S4Se2Sn3 [Cm]
functional: r²SCAN+D3(BJ)
hole mass (harmonic mean over directions): 0.650 m_e
energy of mixing from SnS2 and SnSe2 in the R-3m structure: 7.940 meV/atom

NbO8Sc2Ta [Immm]
functional: r²SCAN
hole mass (harmonic mean over directions): 2.061 m_e

Cd4S2SeTe [Amm2]
functional: PBEsol
remark: doubtful: the gap is so narrow that the bands may be inverted
hole mass (harmonic mean over directions): 0.157 m_e

MgO6Si2Sn [R3], 2D form, 1 layer
functional: LDA
remark: doubtful
hole mass (harmonic mean over directions): 7.369 m_e

Mo2S5Se5W3 [Cm]
functional: r²SCAN+D3(BJ)-ATM
hole mass (harmonic mean over directions): 0.807 m_e

Ag2SSiTe2 [Cmc21]
functional: r²SCAN+D3(BJ)
hole mass (harmonic mean over directions): 0.691 m_e
median energy of the optical transitions: 4.022 eV

ordered Ba0.8Ca0.2F2 [I4/m]
functional: HISS+SOC
remark: doubtful
hole mass (harmonic mean over directions): 3.728 m_e

Pb3SSeTe [P21/m]
functional: PBEsol
hole mass (harmonic mean over directions): 0.432 m_e
shear modulus (Hill average): 14.88 GPa
Young's modulus (Hill average): 32.49 GPa
Poisson's ratio (Hill average): 0.091
longitudinal speed of sound in a polycrystal: 2.113 km/s

Al3GaMg2O8 [R-3m]
functional: PBEsol
remark: doubtful
hole mass (harmonic mean over directions): 2.155 m_e

BeCd2SeTe2 [Imm2]
functional: r²SCAN
hole mass (harmonic mean over directions): 0.257 m_e

AlIn4GaSe6 [Cm]
functional: rev-vdW-DF2
hole mass (harmonic mean over directions): 0.151 m_e
energy of mixing from In5GaSe6 and Al5GaSe6 in the Cm structure: -0.452 meV/atom

ClSbSr4Te2 [I4/mmm]
functional: PBEsol+D3(BJ)
hole mass (harmonic mean over directions): 0.458 m_e